A neutral Cu vacancy in Ni2CuAl2 (R3m) (35-atom cell) was studied in BEEF-vdW, where its density of states within about 0.4 eV of the Fermi level equals 0.561 states/eV per atom.
Ca₂PtPdSn₄ (No. 38) was studied in LDA, where its density of states within about 0.4 eV of the Fermi level equals 0.356 states/eV per atom.